formula; symmetry; case; theory; remark; result
GaH5K2; P4/mmm; constrained to the K2AlH5 lattice; PET-MAD-S 1.6+D3(BJ) (machine-learned potential); -; frequency of the lowest Γ-point optical mode (negative values denote imaginary frequencies) 96.95 cm-1
Ga2NbPd2Zr; Pm; -; HISS; -; theoretical energy gap 0.00 eV
Pt3Se4Te2; P3m1; uniaxially strained by +1.6% along [11-20], zero transverse strain; rVV10; -; frequency of the lowest Γ-point optical mode (negative values denote imaginary frequencies) 26.47 cm-1
ZnZrIrNi; F-43m; -; HSE06 hybrid DFT; -; formation enthalpy -0.59 eV per atom
TiTaS; P4/nmm; -; r2SCAN+D3(BJ); -; "DOS within ~0.4 eV of EF 0.501 states/eV per atom; maximum phonon frequency at Γ (simulation cell) 366.0 cm-1"
Al4Fe5Si; P4/mmm; -; PET-OMat-S (machine-learned potential); -; frequency of the lowest Γ-point optical mode (negative values denote imaginary frequencies) 105.0 cm-1
La6OSSc2; Fm-3m; -; MACE-MPA-0 (machine-learned potential); -; "G_Hill 26.48 GPa; polycrystalline Young's modulus (Hill) 67.90 GPa; maximum phonon frequency at Γ (simulation cell) 290.1 cm-1; Poisson's ratio (Voigt–Reuss–Hill average) 0.282; longitudinal sound speed in the polycrystalline material 4.023 km s⁻¹; S-wave velocity of the polycrystalline material 2.217 km s⁻¹"
Ta2VCu; P42/mmc; -; WC; -; "DOS within ~0.4 eV of EF 1.195 states/eV per atom; spin polarisation near the Fermi level 5.96 %; highest spin moment of any atom 0.456 Bohr magnetons"
Au5Ta; C2/m; -; HISS+SOC; -; theoretical energy gap 0.00 eV
FH2Tl3; Immm; pressurized to 1.5 GPa; optB88-vdW; -; average volume per atom 20.2 Å³ per atom
RbK2TaSe4; I-42m; -; r2SCAN+D3(BJ)-ATM; -; average volume per atom 36.6 Å³ per atom
Cd4SnTe5; R3m; constrained to the Cd4ZnTe5 lattice; r2SCAN meta-GGA; without LO-TO splitting; top zone-centre optical mode 174 cm-1